CCSD(T)//ωB97X-D3(BJ) gives gaseous InMe2(dmp) (name: (3-dimethylaminopropyl)dimethylindium (DADI)) (remark: not checked against measurements) an ionisation energy (vertical) of 8.08 eV and an adiabatic IP of 7.09 eV.
r²SCAN-D4//ωB97X-D3(BJ) predicts that gaseous Ga(OH)(Me-amd)2 (name: bis(N,N'-dimethylacetamidinato)(hydroxo)gallium) (remark: not checked against measurements) has an ionisation energy (vertical) of 6.88 eV and an adiabatic IP of 6.80 eV.